Computed values

AuSn2 (111) surface (Fm-3m, No. 225), film 3.9 angstroms in thickness
functional: PBEsol
γ_surf: 0.45 J/m²